formula; symmetry; theory; result
TaMo7; P4/mmm, no. 123; PBEsol; "min. optical phonon freq. at Γ (imag. as negative) 136.4 cm⁻¹; e-ph resistivity at 300 K (I ∥ ab) 6.941 μΩ cm; phonon-limited resistivity along the c axis at 300 K 7.238 μΩ cm; EPC constant λ 0.308; electronic mean free path at T = 300 K 14.09 nm"
Y2Ga; I4/mcm, no. 140; TM; electronic density of states near the Fermi level (within about 0.2 eV) 1.438 states/eV per atom